formula; symmetry; system; functional; remark; result
wurtzite AlN; P63mc; Re on Al's site, net spin 1 μB at charge -1 and 0 μB at charge -2, in a metastable form at charge -1; HSE06; such values missed their lab check; PL band width W(0 K) for hole capture by the -2 state 0.46 eV
corundum (alumina); -; W on the Al site (W_Al), overall spin moment 1 μB when the defect charge is +2, 2 μB when it is +1; HISS; "a lower state was found; such values missed their lab check"; free-to-bound emission linewidth at 0 K (electron capture in charge state +2) 0.78 eV
hexagonal lanthanum oxide; No. 164; N on the O site (N_O), overall spin moment 2 μB when the defect charge is +3, 1 μB when it is +2; HISS; "one charge is never the lowest (negative U); such values missed their lab check"; free-to-bound emission linewidth at 0 K (electron capture in charge state +3) 0.48 eV
4H-SiC; P63mc; Si on C's site next to interstitial O, on the quasi-cubic site of C, net spin 1 μB at charge +1 and 0 μB at charge 0; DD-r²SCAN; "one charge is never the lowest (negative U); such values missed their lab check"; "free-to-bound emission linewidth at 0 K (electron capture in charge state +1) 0.47 eV; PL band width W(0 K) for hole capture by the 0 state 0.36 eV"
Si (silicon); -; substitutional Zn paired with substitutional N (Zn_Si–N_Si), overall spin moment 1 μB when the defect charge is 0, 0 μB when it is -1; HISS; such values missed their lab check; "free-to-bound emission linewidth at 0 K (electron capture in charge state 0) 0.18 eV; PL band width W(0 K) for hole capture by the -1 state 0.13 eV"
zinc-blende Si0.5Ge0.5; -; Ge vacancy paired with C on the Si site (V_Ge–C_Si), atomically ordered alloy, net magnetization 0 μB/cell (q = 0), 1 μB/cell (q = -1); DD-r²SCAN; "the same atoms are lower as another defect; the spin is unsure; may be a broken-symmetry spin state; such values missed their lab check"; PL band width W(0 K) for hole capture by the -1 state 0.05 eV
ordered Hf0.5Zr0.5O2; No. 7; Ta on the Hf site (Ta_Hf), overall spin moment 0 μB when the defect charge is +1, 1 μB when it is 0; r2SCAN; "the host also self-traps holes; such values missed their lab check"; PL band width W(0 K) for hole capture by the 0 state 0.52 eV
anatase TiO2; I41/amd; Bi on Ti's site, net spin 0 μB at charge +1 and 1 μB at charge 0; HISS; "one charge is never the lowest (negative U); the host also self-traps holes; such values missed their lab check"; PL band width W(0 K) for hole capture by the 0 state 0.65 eV